## cyclo[CCCHCH(O)CHCH]* + O* → cyclo[CCCCHCH(O)CH]* + OH* on Mo(110)
harmonic transition-state theory on optB88-vdW//rev-vdW-DF2 results
remark: the same calculation in rev-vdW-DF2 missed its lab check on barriers
log10 of the forward rate constant in s⁻¹ at 200 °C, per site at unit coverages: -9.0
log10 of the forward rate constant in s⁻¹ at 300 °C, per site at unit coverages: -5.1
log10 of the forward rate constant in s⁻¹ at 400 °C, per site at unit coverages: -2.4
log10 of the backward rate constant in site⁻¹ s⁻¹ at 300 °C and unit coverages: 7.2

## the reaction cyclo[C(CH2)CCCCHCH]* → cyclo[C(CH)CCCCHCH]* + H* on Ru(10-15)
harmonic transition-state theory on rev-vdW-DF2 results
remark: this method missed its lab check on barriers
log10 of the rate constant of the forward reaction in s⁻¹ at 200 °C: 7.7
log10 of the rate constant of the forward reaction in s⁻¹ at 300 °C: 8.6
log10 of the rate constant of the forward reaction in s⁻¹ at 400 °C: 9.3
log10 of the backward rate constant in site⁻¹ s⁻¹ at 300 °C and unit coverages: 8.0

## reaction Ir(cod)(Cp)* → Ir(cyclo[CCH2CH2CHCHCH2CH2CH])(Cp)* + H* on Ir(211), cod: 1,5-cyclooctadiene
harmonic transition-state theory on r2SCAN+rVV10//rev-vdW-DF2 results
remark: the same calculation in rev-vdW-DF2 missed its lab check on barriers
log10 of the rate constant of the forward reaction in s⁻¹ at 200 °C: 10.3
log10 of the rate constant of the forward reaction in s⁻¹ at 300 °C: 10.7
log10 of the rate constant of the forward reaction in s⁻¹ at 400 °C: 11.0
log10 of the backward rate constant in site⁻¹ s⁻¹ at 300 °C and unit coverages: -21.0
log10 γ at 300 °C, γ = reaction probability per gas-surface collision: 0.0

## CH₂CHC(O)CHCHC* dissociation to CH₂CHC(O)CHCC* + H* at the (211) surface of rhodium
harmonic transition-state theory on r2SCAN+rVV10//rev-vdW-DF2 results
remark: the same calculation in rev-vdW-DF2 missed its lab check on barriers; the slab's lower magnetic state isn't used
log10 of the rate constant of the forward reaction in s⁻¹ at 200 °C: 5.8
log10 of the rate constant of the forward reaction in s⁻¹ at 300 °C: 7.2
log10 of the rate constant of the forward reaction in s⁻¹ at 400 °C: 8.2
log10 of the backward rate constant in site⁻¹ s⁻¹ at 300 °C and unit coverages: 5.0